Relaxed structures from a DFT study of C on As's site at the As core of the 90° Shockley partial in AlAs (F-43m)

They can include metastable forms and reference structures, such as a clean host or a free molecule. Learned potentials proposed many of the starting structures, and made any amorphous part.

The defect in the dipole's cell (Al288As287C, charge -1), relaxed in r2SCAN:
576
Lattice="19.6482 -19.728 0.0167 22.0094 19.728 -0.0284 0 0 16.0645" pbc="T T T"
Al 22.732 -16.026 0.012
As 15.678 -13.558 0.01
Al 18.006 -12.733 0.01
As 10.977 -10.265 0.023
As 17.976 -10.268 0.007
Al 20.301 -9.447 0.005
As 20.341 -6.983 0.006
As 27.231 -6.999 0.002
Al 22.661 -6.154 0.003
Al 29.543 -6.22 0.022
Al 8.59 -6.133 0.019
As 36.281 -3.808 -0.005
As 8.508 -3.675 0.018
As 22.794 -3.688 0.001
As 29.607 -3.75 0.018
Al 3.804 -2.878 0.012
Al 18.212 -2.857 0.003
As 18.588 -0.415 -0.004
Al 1.097 0.409 0.013
Al 7.924 0.394 0.041
As 35.473 2.828 0.01
As 21.2 2.9 0.001
Al 37.799 3.706 -0.015
Al 16.699 3.766 0.003
Al 23.508 3.796 0.024
As 30.645 6.12 0.04
As 16.77 6.204 0.011
Al 19.067 7.021 0.028
Al 25.935 7.013 0.002
Al 32.981 6.974 0.005
As 12.167 9.419 -0.012
As 19.175 9.463 0.048
Al 14.476 10.209 0.03
Al 28.246 10.272 0.04
As 21.349 12.632 0.037
As 28.279 12.736 -0.002
Al 16.735 13.468 0.008
Al 23.614 13.544 0.013
As 23.506 16.011 -0.022
Al 18.892 16.811 -0.02
As 3.432 -0.426 0.07
Al 30.631 3.639 0.1
As 23.596 6.261 0.067
As 25.904 9.465 0.069
As 14.437 12.658 0.076
Al 31.924 -3.024 0.232
Al 13.981 0.618 0.252
Al 21.573 10.13 0.356
As 32.478 -0.614 0.744
Al 11.654 0.603 1.359
As 34.781 -0.623 1.752
As 12.258 -3.575 1.858
As 28.852 -0.471 1.943
Al 24.371 0.455 1.936
As 10.974 2.931 1.919
As 16.975 -16.848 2.013
Al 19.29 -16.018 2.017
As 19.173 -13.559 2.015
As 26.067 -13.526 1.99
Al 14.475 -12.76 2.02
Al 21.486 -12.736 2.014
As 14.47 -10.277 2.013
As 21.452 -10.275 2.011
As 28.343 -10.277 1.996
Al 30.663 -9.53 2.009
Al 9.805 -9.401 2.033
Al 16.809 -9.445 2.017
Al 23.761 -9.446 2.011
As 30.647 -7.093 2.016
As 16.855 -6.975 2.021
As 23.79 -6.987 2.009
As 9.832 -6.908 2.022
Al 19.193 -6.154 2.015
Al 26.1 -6.18 2.007
Al 12.183 -6.059 1.952
As 5.005 -3.711 2.026
As 19.333 -3.69 2.019
As 26.197 -3.715 2.001
Al 35.155 -3.057 2.019
Al 28.505 -2.931 2.017
Al 14.704 -2.806 1.986
Al 21.672 -2.847 2.005
As 22.026 -0.397 1.987
Al 17.56 0.438 2.033
Al 39.319 0.424 1.969
As 4.226 2.867 1.999
As 17.802 2.903 2.008
As 24.691 2.904 1.992
Al 34.196 3.586 2.021
Al 27.056 3.703 2.003
Al 6.49 3.751 1.962
Al 13.241 3.794 1.971
Al 20.106 3.785 2.009
As 34.146 6.083 2.003
As 13.302 6.23 2.005
As 20.267 6.249 2.01
As 27.125 6.165 2.009
Al 8.718 7.008 1.956
Al 15.613 6.986 2.015
Al 29.466 6.964 2.05
Al 22.496 7.444 2.008
As 15.629 9.429 2.033
As 29.491 9.448 2.02
C 22.518 9.461 2.008
Al 24.417 10.141 2.007
Al 17.941 10.226 2.016
As 17.885 12.691 2.017
As 24.757 12.651 2
Al 20.19 13.522 2.002
Al 27.07 13.534 2.004
As 20.04 15.989 1.988
Al 22.323 16.839 1.983
As 21.986 19.298 1.985
Al 32.941 -6.316 2.124
Al 7.332 -2.816 2.059
As 15.284 -0.411 2.064
Al 4.636 0.416 2.054
As 7.011 -0.36 2.178
As 31.764 2.784 2.155
As 32.894 -3.877 2.267
Al 31.082 0.413 2.478
As 11.798 -0.391 3.675
Al 21.564 10.12 3.658
Al 11.195 -2.762 3.926
As 38.117 -0.435 3.92
Al 27.704 0.426 3.898
Al 35.741 0.411 3.889
Al 9.868 3.781 3.948
As 23.61 6.264 3.943
As 25.925 9.486 3.943
As 20.442 -16.855 4.024
Al 22.744 -16.027 4.026
As 15.676 -13.567 4.022
As 22.63 -13.568 4.021
Al 18.004 -12.739 4.022
Al 24.93 -12.743 4.014
As 10.979 -10.275 4.032
As 17.978 -10.276 4.02
As 24.888 -10.289 4.016
Al 20.302 -9.452 4.019
Al 27.194 -9.495 4.008
Al 13.305 -9.4 4.013
As 27.187 -7.053 4.016
As 20.344 -6.99 4.018
As 13.333 -6.91 3.992
Al 29.505 -6.343 4.024
Al 22.66 -6.156 4.015
Al 15.693 -6.118 4.025
Al 8.662 -6.016 4.03
As 29.493 -3.921 4.009
As 36.287 -3.784 4.048
As 15.803 -3.651 4.035
As 22.789 -3.695 4.011
As 8.704 -3.498 4.036
Al 3.783 -2.887 4.022
Al 25.105 -2.865 4.006
Al 18.187 -2.84 4.022
As 3.439 -0.429 4.016
As 25.401 -0.407 3.975
Al 1.121 0.415 3.998
Al 14.096 0.394 4.037
Al 20.923 0.447 4.023
As 28.211 2.847 4.032
As 14.334 2.866 3.963
As 21.214 2.9 4.008
As 35.451 2.855 4.009
As 7.566 3.008 3.995
Al 16.633 3.696 4.003
Al 37.794 3.698 3.987
Al 23.522 3.793 3.974
As 9.861 6.228 3.959
As 16.738 6.151 4.017
Al 12.162 7.012 4.008
Al 19.043 6.992 3.989
Al 25.947 7.026 4.016
Al 32.982 6.962 4.018
As 12.162 9.45 4.018
As 19.164 9.438 3.977
Al 14.483 10.199 4.046
Al 28.272 10.312 3.991
As 21.341 12.622 3.967
As 28.338 12.798 4.002
Al 16.736 13.483 4.024
Al 23.605 13.536 3.981
As 23.492 16.002 3.991
Al 18.889 16.832 3.985
As 18.585 -0.398 4.078
As 30.641 6.113 4.08
As 14.456 12.637 4.091
Al 30.617 3.632 4.151
Al 31.706 -3.048 4.27
Al 8.043 0.604 4.267
As 31.19 -0.627 4.804
Al 10.367 0.601 5.379
As 28.877 -0.616 5.779
As 34.807 -0.488 5.928
Al 39.301 0.413 5.937
As 10.984 2.935 5.934
As 22.501 9.466 5.919
As 16.956 -16.857 6.025
Al 19.278 -16.028 6.03
As 19.164 -13.566 6.033
As 26.065 -13.526 6.037
Al 14.509 -12.722 6.031
Al 21.48 -12.744 6.031
As 14.486 -10.251 6.018
As 21.444 -10.283 6.03
As 28.345 -10.276 6.018
Al 23.753 -9.456 6.022
Al 30.659 -9.509 6.044
Al 9.797 -9.405 6.031
Al 16.822 -9.437 6.026
As 16.867 -6.974 6.02
As 23.775 -7 6.026
As 9.829 -6.912 6.034
Al 19.202 -6.153 6.024
Al 26.086 -6.209 6.026
Al 12.178 -6.062 6.019
As 26.158 -3.755 6.023
As 5.003 -3.707 6.022
As 19.341 -3.695 6.019
As 12.245 -3.573 6.021
Al 28.469 -3.037 6.006
Al 35.132 -2.956 6.037
Al 21.678 -2.851 6.019
Al 7.314 -2.814 6.028
As 22.04 -0.403 6.023
Al 24.351 0.477 5.993
As 4.217 2.873 6.024
As 17.751 2.871 6.019
As 24.664 2.931 5.995
Al 13.274 3.726 5.979
Al 20.065 3.715 6.013
Al 27.023 3.721 6.014
Al 6.491 3.751 6.028
As 13.302 6.179 6
As 20.182 6.17 6.011
As 27.123 6.178 6.022
As 34.193 6.161 6.025
Al 8.72 7.004 5.979
Al 15.609 6.972 6.024
Al 22.501 7.015 5.998
As 15.659 9.419 6.036
As 29.47 9.469 6.011
Al 17.981 10.224 5.983
Al 24.819 10.254 5.999
As 17.892 12.674 6.018
As 24.791 12.727 6.001
Al 20.193 13.487 5.97
Al 27.103 13.562 6.006
As 20.049 15.971 5.983
Al 22.326 16.841 5.995
As 22.001 19.305 5.973
As 30.646 -7.068 6.054
Al 32.952 -6.308 6.11
Al 14.661 -2.791 6.062
As 6.747 -0.412 6.103
Al 4.473 0.408 6.061
Al 17.382 0.427 6.072
Al 34.274 3.696 6.053
Al 29.46 6.992 6.06
As 32.911 -3.865 6.198
As 14.996 -0.346 6.185
As 31.942 2.833 6.175
Al 32.596 0.453 6.491
As 10.222 -0.404 7.68
Al 10.833 -2.785 7.935
As 25.554 -0.396 7.945
Al 27.939 0.43 7.914
Al 35.967 0.387 7.888
Al 9.888 3.765 7.949
As 20.432 -16.858 8.041
Al 22.733 -16.026 8.043
As 15.677 -13.559 8.043
As 22.633 -13.561 8.039
Al 18.005 -12.733 8.043
Al 24.925 -12.701 8.031
As 10.972 -10.263 8.047
As 17.974 -10.268 8.04
As 24.902 -10.249 8.033
Al 27.216 -9.455 8.027
Al 13.31 -9.426 8.028
Al 20.3 -9.447 8.038
As 13.361 -6.953 8.007
As 20.34 -6.982 8.038
As 27.232 -6.997 8.036
Al 22.66 -6.153 8.034
Al 8.601 -6.126 8.047
Al 15.712 -6.145 8.031
As 36.284 -3.812 8.023
As 8.514 -3.669 8.049
As 15.85 -3.689 8.027
As 22.793 -3.687 8.031
Al 3.811 -2.869 8.04
Al 18.211 -2.863 8.033
Al 25.114 -2.847 8.021
As 38.268 -0.455 7.972
As 18.586 -0.422 8.026
Al 1.098 0.41 8.044
Al 20.903 0.437 8.013
As 35.473 2.825 8.042
As 7.631 2.879 8.01
As 21.198 2.886 8.026
As 28.238 2.868 8.001
As 14.409 3.015 8.015
Al 23.524 3.735 8.022
Al 37.798 3.705 8.019
Al 16.693 3.76 8.03
As 9.861 6.211 7.981
As 16.763 6.2 8.038
As 23.631 6.188 8.027
Al 12.171 6.979 8.009
Al 19.064 7.001 8.024
Al 25.961 6.995 8.036
Al 32.981 6.975 8.035
As 12.18 9.42 8.016
As 19.083 9.452 8.031
As 25.989 9.456 8.028
Al 14.492 10.207 8.047
Al 21.386 10.271 7.976
Al 28.312 10.278 8.039
As 21.331 12.731 8.016
As 28.292 12.745 8.024
Al 16.739 13.465 8.023
Al 23.636 13.556 8.012
As 23.512 16.019 8.007
Al 18.898 16.799 7.999
Al 29.545 -6.22 8.056
As 29.607 -3.749 8.052
As 3.435 -0.419 8.103
Al 7.93 0.401 8.069
Al 30.63 3.64 8.13
As 30.645 6.122 8.067
As 14.443 12.655 8.104
Al 31.926 -3.026 8.265
Al 13.98 0.616 8.283
As 32.479 -0.616 8.78
Al 11.653 0.605 9.392
As 34.784 -0.627 9.785
As 12.257 -3.575 9.89
As 16.975 -16.854 10.045
Al 19.289 -16.02 10.05
As 19.172 -13.56 10.048
As 26.07 -13.524 10.022
Al 21.486 -12.736 10.046
As 14.464 -10.277 10.045
As 21.452 -10.275 10.043
As 28.353 -10.276 10.028
Al 30.677 -9.531 10.041
Al 16.805 -9.446 10.049
Al 23.76 -9.445 10.043
As 30.653 -7.094 10.048
As 23.789 -6.985 10.041
Al 19.191 -6.155 10.047
Al 26.099 -6.175 10.039
Al 12.185 -6.059 9.985
As 26.193 -3.708 10.034
Al 28.504 -2.929 10.05
Al 14.701 -2.814 10.018
Al 21.671 -2.85 10.037
As 28.848 -0.469 9.975
As 22.024 -0.401 10.019
Al 24.373 0.445 9.968
Al 39.32 0.417 10.001
As 4.228 2.87 10.031
As 10.973 2.933 9.952
As 17.772 2.873 10.04
As 24.692 2.892 10.024
Al 20.075 3.714 10.041
Al 27.058 3.691 10.035
Al 6.493 3.754 9.995
Al 13.24 3.795 10.003
As 34.144 6.084 10.035
As 13.304 6.23 10.038
As 20.182 6.17 10.042
As 27.138 6.156 10.041
Al 8.722 7.01 9.989
Al 15.616 6.985 10.048
Al 22.49 7.012 10.041
As 22.513 9.471 10.04
Al 17.932 10.244 10.048
Al 24.832 10.286 10.04
As 17.877 12.698 10.049
As 24.808 12.753 10.033
Al 20.171 13.528 10.035
Al 27.126 13.59 10.036
As 20.043 15.99 10.02
Al 22.329 16.838 10.016
As 21.989 19.296 10.017
Al 14.473 -12.76 10.052
Al 9.817 -9.399 10.066
As 16.852 -6.976 10.053
As 9.836 -6.906 10.054
As 5.028 -3.672 10.058
As 19.331 -3.692 10.052
Al 35.161 -3.062 10.051
Al 7.353 -2.793 10.091
As 15.275 -0.42 10.096
Al 4.642 0.421 10.086
Al 17.549 0.414 10.065
Al 34.195 3.586 10.053
Al 29.48 6.967 10.082
As 15.631 9.429 10.065
As 29.505 9.452 10.053
Al 32.949 -6.32 10.156
As 7.023 -0.343 10.211
As 31.76 2.786 10.187
As 32.899 -3.88 10.299
Al 31.08 0.414 10.509
As 11.796 -0.389 11.709
Al 27.702 0.425 11.933
Al 35.745 0.407 11.922
Al 24.931 -12.743 12.046
As 24.89 -10.289 12.047
Al 27.196 -9.494 12.038
Al 13.303 -9.4 12.049
As 27.188 -7.051 12.046
As 13.332 -6.91 12.026
Al 22.659 -6.154 12.048
As 29.494 -3.92 12.04
As 22.787 -3.693 12.045
Al 25.103 -2.86 12.042
Al 11.198 -2.76 11.961
As 3.441 -0.423 12.048
As 25.397 -0.401 12.018
As 38.121 -0.444 11.955
Al 1.121 0.416 12.031
As 14.329 2.865 11.997
As 21.212 2.885 12.047
As 35.451 2.853 12.04
As 7.567 3.014 12.03
Al 16.628 3.69 12.041
Al 23.537 3.731 12.041
Al 37.794 3.697 12.018
Al 9.871 3.783 11.982
As 9.865 6.23 11.992
As 23.645 6.19 12.048
Al 12.166 7.012 12.042
Al 25.974 7.008 12.048
As 26.012 9.478 12.05
As 28.353 12.807 12.042
Al 23.626 13.546 12.047
As 23.497 16.009 12.027
Al 18.894 16.82 12.031
As 20.442 -16.855 12.056
Al 22.745 -16.026 12.059
As 15.675 -13.567 12.054
As 22.631 -13.567 12.053
Al 18.003 -12.74 12.054
As 10.974 -10.273 12.073
As 17.976 -10.276 12.052
Al 20.301 -9.452 12.051
As 20.343 -6.99 12.05
Al 29.507 -6.342 12.055
Al 15.692 -6.12 12.059
Al 8.674 -6.009 12.067
As 36.29 -3.787 12.085
As 15.802 -3.654 12.069
As 8.711 -3.492 12.071
Al 3.79 -2.878 12.058
Al 18.185 -2.846 12.057
As 18.583 -0.405 12.113
Al 14.094 0.393 12.071
Al 20.922 0.435 12.061
As 28.208 2.847 12.069
As 16.731 6.147 12.055
As 30.641 6.115 12.117
Al 19.038 6.971 12.058
Al 32.983 6.963 12.052
As 19.07 9.427 12.06
As 12.174 9.451 12.054
Al 14.499 10.198 12.093
Al 21.375 10.257 12.101
Al 28.339 10.319 12.057
As 14.461 12.636 12.127
As 21.322 12.717 12.051
Al 16.74 13.481 12.073
Al 30.616 3.633 12.185
Al 31.707 -3.049 12.3
Al 8.045 0.612 12.304
As 31.19 -0.628 12.834
Al 10.367 0.602 13.416
As 28.878 -0.617 13.812
As 28.345 -10.276 14.048
Al 28.469 -3.037 14.037
As 34.807 -0.488 13.96
Al 39.302 0.413 13.97
Al 24.351 0.477 14.047
As 10.985 2.936 13.97
Al 13.275 3.726 14.016
As 13.302 6.18 14.036
Al 8.72 7.004 14.011
Al 27.103 13.562 14.045
As 20.049 15.97 14.046
Al 22.326 16.841 14.036
As 22.001 19.305 14.005
As 16.956 -16.857 14.056
Al 19.278 -16.028 14.062
As 19.164 -13.566 14.064
As 26.065 -13.525 14.069
Al 14.51 -12.722 14.063
Al 21.48 -12.744 14.063
As 14.486 -10.251 14.051
As 21.444 -10.283 14.061
Al 23.753 -9.456 14.053
Al 30.659 -9.509 14.075
Al 9.797 -9.405 14.083
Al 16.822 -9.437 14.059
As 30.647 -7.068 14.085
As 16.867 -6.974 14.054
As 23.775 -7 14.057
As 9.83 -6.912 14.073
Al 32.952 -6.307 14.145
Al 19.202 -6.153 14.058
Al 26.086 -6.21 14.056
Al 12.179 -6.062 14.055
As 26.158 -3.755 14.055
As 5.002 -3.707 14.057
As 19.341 -3.695 14.055
As 12.245 -3.574 14.056
Al 35.132 -2.956 14.073
Al 21.678 -2.851 14.056
Al 7.313 -2.814 14.062
Al 14.661 -2.791 14.096
As 6.747 -0.412 14.133
As 22.04 -0.403 14.065
Al 4.473 0.408 14.096
Al 17.382 0.427 14.106
As 4.217 2.873 14.057
As 17.751 2.871 14.054
As 24.663 2.931 14.077
Al 20.065 3.715 14.052
Al 27.023 3.72 14.056
Al 34.274 3.696 14.084
Al 6.491 3.751 14.064
As 20.182 6.17 14.067
As 27.123 6.178 14.067
As 34.193 6.161 14.058
Al 15.609 6.972 14.069
Al 22.502 7.015 14.071
Al 29.46 6.991 14.101
As 15.658 9.419 14.101
As 29.47 9.469 14.091
Al 17.98 10.225 14.105
Al 24.818 10.254 14.072
As 17.892 12.675 14.072
As 24.791 12.727 14.056
Al 20.193 13.487 14.095
As 32.911 -3.865 14.23
As 14.996 -0.346 14.218
As 31.942 2.833 14.207
As 22.5 9.466 14.156
Al 32.595 0.454 14.521
As 10.218 -0.407 15.716
Al 27.941 0.43 15.949
Al 35.965 0.391 15.921
As 13.362 -6.953 16.041
Al 10.828 -2.789 15.97
As 25.558 -0.403 15.987
As 38.265 -0.446 16.007
As 7.629 2.873 16.044
As 28.24 2.868 16.039
Al 9.886 3.763 15.984
As 9.858 6.209 16.014
Al 12.167 6.978 16.043
As 20.432 -16.858 16.072
As 22.633 -13.562 16.071
Al 24.924 -12.701 16.063
As 24.9 -10.25 16.064
Al 27.214 -9.457 16.057
Al 13.314 -9.426 16.064
Al 15.713 -6.143 16.065
As 15.852 -3.686 16.061
Al 25.116 -2.851 16.057
Al 20.903 0.449 16.051
As 14.414 3.016 16.05
